First-principles data

1. chalcopyrite silver gallium telluride, gallium-site indium (In_Ga), substituted fraction x = 1/8: r²SCAN energy of substitution -0.09 eV
2. Ga3AlP3As in Pm: r2SCAN+SOC calculated maximum gap around the Fermi energy 1.542 eV, calculated HOMO-LUMO energy gap ΔEHL 1.542 eV
3. Pd10CdGaAs2 in Pmmm, palladium-site silver (Ag_Pd) (next to 2 As), 10% Ag-doped: LAK (remark: doubtful: the average over energy may be far from the value at the Fermi level itself, and can even change the other way) mean density of states in a window of roughly ±0.4 eV centred on EF 0.215 states/eV per atom
4. Ru8PtRh3 in P1, small pair separation: HSE (remark: doubtful: it includes the strain energy of another functional's geometry) E_int of the pair (< 0 for attraction) -0.059 eV